| Formula | Symmetry | Functional | net magnetic moment μ [μB per atom] |
|---|---|---|---|
| AcPO<sub>4</sub> | I4<sub>1</sub>/a, tetragonal | r2SCAN | 0.00 |